Computed values

Task: estimate the r2SCAN result for the Ti_Cu + H_i defect complex in copper (No. 225) (supercell of 108 sites, pair distance 4.05 Å, 1 shared host neighbour, H with 6 neighbouring Cu).
Answer: change in total relaxation volume on association of the two defects 0.1 Å^3, max. displacement of a matrix atom 0.05 Å, Ti Bader charge 1.39 e, nearest Ti–Cu separation 2.56 Å, distance of the titanium atom from its nominal lattice position 0.02 Å and H Bader charge -0.29 e